Calculations on a C atom (in a molecule with no bond to the surface; bonded to 3 H and N; one of 4 alike) of intact adsorbed Zr(NEtMe)4 on non-crystalline SiO2 carrying 4.1 OH per nm² of surface (coverage 0.69 × 10¹⁴ cm⁻²) with r2SCAN ΔSCF on r2SCAN+rVV10 geometries (remark: not checked against measurements; one small patch, and a learned potential made the glass; the surface is metastable, as it has a lower form; at best metastable, as a reacted form is lower) yield a C 1s core-level shift (CLS) vs. gas-phase Zr(NEtMe)4 C bonded to 3 H and N, mean of 4 alike atoms of 0.26 eV, an initial-state part of the C 1s shift (relative to C bonded to 3 H and N in gaseous Zr(NEtMe)4, a mean over 4 such atoms) of 0.79 eV and a final-state (screening) part of the C 1s shift (relative to C bonded to 3 H and N in gaseous Zr(NEtMe)4, a mean over 4 such atoms) of -0.53 eV.
Calculations on a C atom (in C9H17N2Zr; bonded to 3 H and N; C-N 1.47 Å) of the adsorbed product of the step O-H* + ZrCp(NMe2)3 → O-Zr(C5H5)(NMe2)2* + HNMe2 on amorphous HfO2 with 6.7 OH per nm² (coverage 0.84 per nm²) with PBEsol ΔSCF on r2SCAN+rVV10 geometries (remark: not checked against measurements; one small patch, and a learned potential made the glass; the product may have lower forms) yield a C 1s XPS peak shift on the binding-energy scale, referenced to the C site bonded to 3 H and N in the gas-phase ZrCp(NMe2)3 precursor of -0.82 eV.